* CdBaSi (P-6m2): r2SCAN meta-GGA density 5.13 g/cm³, cohesive energy 3.01 eV/atom, states at Fermi level 0.27 per eV per atom
* Pd3HgS4 (Pm-3n): r2SCAN meta-GGA density 7.32 g/cm³, energy above competing phases 136 meV/atom, cohesive energy 3.35 eV/atom, states at Fermi level 0.19 per eV per atom
* HfTi2 (P6/mmm): r2SCAN meta-GGA density 8.04 g/cm³, cohesive energy 5.25 eV/atom, states at Fermi level 0.77 per eV per atom
* ordered Hg0.5Cd0.5Te (I-42d): r²SCAN+rVV10 density 6.81 g/cm³, energy above competing phases 3 meV/atom, cohesive energy 2.10 eV/atom
* MnCr2S4 (manganese thiochromite) (Imma): r2SCAN meta-GGA density 3.89 g/cm³, cohesive energy 4.19 eV/atom, states at Fermi level 0.009 per eV per atom
* B2CSe (I-42d): r2SCAN meta-GGA density 4.75 g/cm³, energy above competing phases 211 meV/atom, cohesive energy 5.58 eV/atom
* NaFe2O2N (P21): r2SCAN meta-GGA density 3.93 g/cm³, energy above competing phases 51 meV/atom, cohesive energy 4.67 eV/atom
* Rb7Br9 (Pccm): r²SCAN+rVV10 density 3.41 g/cm³, energy above competing phases 20 meV/atom, cohesive energy 2.93 eV/atom
* NbFeI6 (C2): r²SCAN+U density 5.47 g/cm³, energy above competing phases 105 meV/atom, states at Fermi level 0.26 per eV per atom
* NO3I (P-1): r²SCAN+rVV10 density 3.54 g/cm³, energy above competing phases 127 meV/atom, cohesive energy 3.08 eV/atom
* Ta2CCl2 (R-3m): r2SCAN meta-GGA density 8.35 g/cm³, cohesive energy 6.31 eV/atom, states at Fermi level 0.26 per eV per atom
* LiLaSnTe (P4/nmm): DFT (PBE) density 5.98 g/cm³, energy above competing phases 46 meV/atom, cohesive energy 3.86 eV/atom, states at Fermi level 0.22 per eV per atom
* Cu4AsTe3 (Cmm2): DFT (PBEsol) density 7.20 g/cm³, states at Fermi level 0.41 per eV per atom
* Cd2Ba2As2Se (R-3m): DFT (PBE) density 5.64 g/cm³, energy above competing phases 3 meV/atom, cohesive energy 3.04 eV/atom
* NbOI2 (niobium oxide diiodide) (C2): r²SCAN+rVV10 density 5.55 g/cm³, energy above competing phases -34 meV/atom, cohesive energy 4.60 eV/atom
* Be2CoMnO4 (Pc): r²SCAN+U density 4.37 g/cm³, energy above competing phases 49 meV/atom